{"compound": "Cmcm YSi(111) on P63mc AlN(10-10)", "method": "r²SCAN+rVV10", "remark": "this method failed a lab check: work of separation", "work of separation [J/m^2]": 1.85}
{"compound": "cubic LiCl(100) on orthorhombic CaPtO₃(110)", "method": "r²SCAN+rVV10", "work of separation [J/m^2]": 0.904, "minimum atom–atom distance between film and substrate [Å]": 1.90, "interface dipole [eV]": 0.706}